Crystal; Symmetry; System; Functional; Remark; Result
CuPt-ordered In2PAs; -; -; MACE-MPA-0 (machine-learned potential); without LO-TO splitting; highest zone-center phonon 290 cm⁻¹
As1 In2 Sb1; P-4m2, #115; +2% (001) biaxial strain; DFT (PBE); -; strain normal to the (001) plane -2.181 %